{"compound": "CoFe2O4 (cobalt ferrite)", "space_group": "Fd-3m, cubic", "system": "+1% biaxial strain in the (001) plane", "method": "rigid-ion Morse (force field)", "cell volume per atom [Å3/atom]": 10}